Within DFT (r2SCAN), a thin (100)-oriented layer of LaScTe (about 9 Å thick (on the ordered crystal's own axes), with Nb for the outermost Sc) is found to have a density of electronic states g(E) within roughly 0.2 eV on either side of the Fermi level of 0.981 states/eV per atom.
Within DFT (PBE), a (100) slab of orthorhombic Cu₃Sn (space group Pmmn, No. 59) (8.7 Å film) is found to have a density of electronic states g(E) within roughly 0.2 eV on either side of the Fermi level of 0.353 states/eV per atom.
Within DFT (r2SCAN), a thin (001)-oriented layer of W₂Mo (about 14 Å thick, with Nb for the outermost W) is found to have a density of electronic states g(E) within roughly 0.2 eV on either side of the Fermi level of 0.870 states/eV per atom.
A (110) slab of tetragonal Ti₂VN₃ (space group I4/mmm, No. 139) (8.3 Å film) was studied in vdW-DF, where its density of electronic states g(E) within roughly 0.2 eV on either side of the Fermi level equals 0.602 states/eV per atom.
face-centered tetragonal In was studied in DFT (PBEsol), where its density of electronic states g(E) within roughly 0.2 eV on either side of the Fermi level equals 0.462 states/eV per atom and its average electron speed at the Fermi level equals 14.41 10⁵ m/s.
A thin (001)-oriented layer of HfTa₂Ge₂Si₄ (about 13 Å thick (on the ordered crystal's own axes)) was studied in DFT (LDA), where its density of electronic states g(E) within roughly 0.2 eV on either side of the Fermi level equals 0.500 states/eV per atom.
orthorhombic W₃Ge₂Si₄ (space group Fmm2, No. 42) was studied in DFT (r2SCAN), where its density of electronic states g(E) within roughly 0.2 eV on either side of the Fermi level equals 0.096 states/eV per atom.
Within DFT (PBE), a thin (100)-oriented layer of MnP (about 8 Å thick, with B for the outermost P) is found to have a density of electronic states g(E) within roughly 0.2 eV on either side of the Fermi level of 0.668 states/eV per atom, a spin polarization near E_F of -37.92 % and a highest spin moment of any atom of 2.063 μ_B.
FeB-type TiSi (space group Pnma, No. 62) was studied in vdW-DF-C09, where its density of electronic states g(E) within roughly 0.2 eV on either side of the Fermi level equals 0.310 states/eV per atom.
Within DFT (PBE), a (100) slab of orthorhombic TiPdSi₂ (space group Pmn2₁, No. 31) (5.9 Å film) is found to have a density of electronic states g(E) within roughly 0.2 eV on either side of the Fermi level of 0.677 states/eV per atom.
Within DFT (PBE), tetragonal SrAgNiAs₂ (space group I4̄m2, No. 119) is found to have a density of electronic states g(E) within roughly 0.2 eV on either side of the Fermi level of 0.372 states/eV per atom.
tetragonal ThAgPO (space group P4/nmm, No. 129) was studied in DFT (PBEsol), where its density of electronic states g(E) within roughly 0.2 eV on either side of the Fermi level equals 0.027 states/eV per atom.